| Compound | Space group | Method | Result |
|---|---|---|---|
| Ba2PdZn7 | #115 | r2SCAN meta-GGA | average net Bader charge per Ba atom 1.23 e; average net Bader charge per Pd atom -0.77 e; average net Bader charge per Zn atom -0.24 e |
| CrMo2Te4Se2 | #160 | r²SCAN+rVV10 | average net Bader charge per Cr atom 1.17 e; average net Bader charge per Mo atom 0.66 e; average net Bader charge per Te atom -0.30 e; average net Bader charge per Se atom -0.63 e |
| Ce4N2Te2S | #12 | r2SCAN meta-GGA | average net Bader charge per Ce atom 1.78 e; average net Bader charge per N atom -1.63 e; average net Bader charge per Te atom -1.25 e; average net Bader charge per S atom -1.37 e |
| Hf3ZrC2Sb2 | #156 | r2SCAN meta-GGA | average net Bader charge per Hf atom 1.70 e; average net Bader charge per Zr atom 1.62 e; average net Bader charge per C atom -2.26 e; average net Bader charge per Sb atom -1.10 e |